DFT results

crystal, space group, system, theory, result
RhCu2Al3, Fmm2, at 5 GPa, r²SCAN, lattice constant a 4.618 Å; lattice constant b 9.097 Å; lattice constant c 7.591 Å; density 6.477 g/cm³; mean distance to the nearest neighbour 2.432 Å; shortest distance from Cu to its first shell of neighbours 2.309 Å
HfZrTi2O8, Pmm2, -, GGA-PBEsol, longest distance from Zr to its first shell of neighbours 2.179 Å
ordered MgSn0.5Si0.5N2, I-4, -, vdW-DF-C09, mean electron effective mass 0.26 m_e
1T-HfS2, P-3m1, -2% uniaxial strain along [1-100], HSE06@PBE, calculated smallest direct gap 2.753 eV